compound & case & method & remark & ⁹¹Zr nuclear quadrupole coupling constant (NQCC) [MHz] \\
\hline
monoclinic ZrO$_2$ & iridium substituting for zirconium, charge -2, spin 1/2, about C1 symmetry, nucleus: Zr with 7 O at 2.05 to 2.34 Å, 3.63 Å from the atom with the most spin & PBEsol on HSE06 geometries & not checked against measurements; this charge is never the stable one; the sign means little, as η is near 1 & 27.6 \\